Calculated properties

Within HSE12+SOC, CsPdCl₃ (110) [Ibam, no. 72] (film 8.3 angstroms in thickness) is found to have a computed Eg of 3.54 eV.

Within DFT-r2SCAN, an As dopant on a Te site in Mg₂Cd₂S₃Te [R3m, no. 160] (1 in every 4 substituted) is found to have a unit-cell edge length a of 4.170 Å, a length of lattice vector c of 41.67 Å, a mean distance between the dopant and its 4 nearest neighbours of 2.577 Å and a ΔV_atom/V_atom of -1.550 %.

A Sb dopant on a Si site in Ir₂Ni₄GaSi [P4̄m2, no. 115] (1 in every 4 substituted) was studied in DFT-PBEsol, where its density of states within about 0.4 eV of the Fermi energy equals 1.074 states/eV per atom, its spin polarization near the Fermi level equals -15.97 % and its maximum local spin moment equals 0.379 Bohr magnetons.

A Hg dopant on a Ga site in Zr₂Pt₂GaBi [I4̄2d, no. 122] (1 in every 4 substituted) was studied in DFT-r2SCAN, where its unit-cell edge length a equals 6.376 Å, its length of lattice vector c equals 12.75 Å, its mean distance between the dopant and its 4 nearest neighbours equals 2.826 Å and its ΔV_atom/V_atom equals 1.189 %.

The (100) surface of UMn4P2 [P42/mnm] (10.4 Å film) was studied in DFT-PBEsol (remark: doubtful: the cells may be in different spin or electronic states, so their differences needn't come from the stated change), where its mean NN distance equals 2.325 Å, its film thickness (nucleus to nucleus) equals 9.781 Å and its minimum interatomic distance equals 2.231 Å.

Within DFT-HSE06, a neutral S vacancy in Ag3TaSSe3 [R3m] (32-atom cell) is found to have a computed widest DOS gap near the Fermi level EF of 2.347 eV and a computed energy gap between occupied and unoccupied states of 2.347 eV.

Nb₃VO₁₀ [Pm, no. 6] was studied in SOGGA, where its computed Eg equals 1.72 eV.

Within DFT-PBEsol, a neutral Fe-on-Rh antisite defect in CrFe₄Rh [F4̄3m, no. 216] (24-atom supercell) (remark: doubtful) is found to have a mean outward displacement of first-shell atoms from the defect site of -0.007 Å and a maximum host-atom displacement of 0.014 Å.

Within DFT-HSE06, Ca₂BiAs (110) [P4/mmm, no. 123] (film 5.0 angstroms in thickness) is found to have a computed Eg of 0.00 eV.

Within TM, Ta₄Nb₃VW₄Mo₄ [Amm2, no. 38] is found to have a density of states within about 0.4 eV of the Fermi energy of 0.763 states/eV per atom.

Within PET-OMat-S (machine-learned potential), a neutral Al-on-Sb antisite defect in Zr₄AlC₂Sb [P6̄m2, no. 187] (32-atom cell, μi = μi(pure element)) is found to have a formation energy E_f of 0.00 eV.

A neutral Cu vacancy in RuCuAl₄ [P4/mmm, no. 123] (biaxial ε∥ = +0.75% on (001), 24 atoms/cell) was studied in DFT-PBEsol, where its mean outward displacement of first-shell atoms from the defect site equals 0.013 Å and its maximum host-atom displacement equals 0.013 Å.

A neutral Sn vacancy (6-fold site) in LaIr₆Sn₄ [P6̄m2, no. 187] (33-atom supercell) was studied in HISS, where its density of states within about 0.4 eV of the Fermi energy equals 0.395 states/eV per atom.

Within DFT-r2SCAN, a neutral Cd vacancy (site 3 of 5) in Cd₅Hg₂S₆Se [Imm2, no. 44] (28-atom supercell) is found to have a mean outward displacement of first-shell atoms from the defect site of 0.036 Å and a maximum host-atom displacement of 0.069 Å.

Ti₂Mo₃ (100) [C2/m, no. 12] (film 6.3 angstroms in thickness) was studied in DFT-PBEsol, where its surface energy σ equals 2.55 J m-2.

Within PBEsol+D3, a Ga dopant on a Si site in monoclinic distrontium silicate (1 in every 4 substituted) is found to have a net μ_spin per cell of 1 Bohr magnetons and a maximum local spin moment of 0.494 Bohr magnetons.